DFT-r2SCAN run on ScAuZn4 in I-4m2 finished: calculated density = 8.84 g/cm3, cohesion energy = 2.50 eV atom⁻¹, density of states at the Fermi energy = 0.299 per eV per atom
r2SCAN+U+rVV10 run on cadmium iron chloride CdFeCl₄ in P4̄2c finished: calculated density = 3.18 g/cm3, E_hull (compound itself excluded from the hull) = 110 meV per atom
DFT-r2SCAN run on SmAgO2 in R-3m finished: calculated density = 6.78 g/cm3, E_hull (compound itself excluded from the hull) = 12 meV per atom
DFT-r2SCAN run on LuMn2Ga2C in P4/mmm finished: calculated density = 8.24 g/cm3, E_hull (compound itself excluded from the hull) = 37 meV per atom, cohesion energy = 4.37 eV atom⁻¹, density of states at the Fermi energy = 0.33 per eV per atom
r2SCAN+rVV10 run on CdBi₈Ge₇Se₂₀ in P3m1 finished: calculated density = 6.89 g/cm3, E_hull (compound itself excluded from the hull) = 40 meV per atom, cohesion energy = 3.23 eV atom⁻¹
r2SCAN+rVV10 run on Ga₈As₇N in F4̄3m finished: calculated density = 5.45 g/cm3, E_hull (compound itself excluded from the hull) = 135 meV per atom, cohesion energy = 3.49 eV atom⁻¹, density of states at the Fermi energy = 0.06 per eV per atom
DFT-r2SCAN run on BeMg₇Ag₁₆Ge₈O₃₂ in I4̄, non-spin-polarized finished: calculated density = 5.78 g/cm3, cohesion energy = 4.33 eV atom⁻¹
DFT-r2SCAN run on Na₂SiOS₂ in Cmc2₁ finished: calculated density = 2.11 g/cm3, E_hull (compound itself excluded from the hull) = 26 meV per atom, cohesion energy = 4.28 eV atom⁻¹
DFT-r2SCAN run on ordered Mg₀.₇₅Cd₀.₂₅Se in P4̄3m finished: calculated density = 3.87 g/cm3, E_hull (compound itself excluded from the hull) = 5 meV per atom, cohesion energy = 3.33 eV atom⁻¹
DFT-r2SCAN run on NiCu3 in Pm-3m finished: calculated density = 9.30 g/cm3, E_hull (compound itself excluded from the hull) = 32 meV per atom, cohesion energy = 4.05 eV atom⁻¹, density of states at the Fermi energy = 0.47 per eV per atom
r2SCAN+rVV10 run on orthorhombic strontium tin oxide in Pnma finished: calculated density = 6.42 g/cm3, E_hull (compound itself excluded from the hull) = -51 meV per atom, cohesion energy = 5.32 eV atom⁻¹ [experiment: density = 6.56 g/cm³ (orthorhombic, powder, X-ray density)]
DFT-r2SCAN run on U2Ru2Sn in P4/mbm finished: calculated density = 13.10 g/cm3, E_hull (compound itself excluded from the hull) = 13 meV per atom, cohesion energy = 5.72 eV atom⁻¹, density of states at the Fermi energy = 0.97 per eV per atom